Simulation summary

| Compound | Symmetry | Theory | Strongest infrared line [cm-1] | Strongest infrared line's intensity [km/mol] | Total infrared intensity [km/mol] | Highest polar longitudinal frequency [cm-1] |
|---|---|---|---|---|---|---|
| CrNb3(PO4)6 | R3, no. 146 | r2SCAN+U and HSE06 | 913 | 15125 | 54439 | 1298 |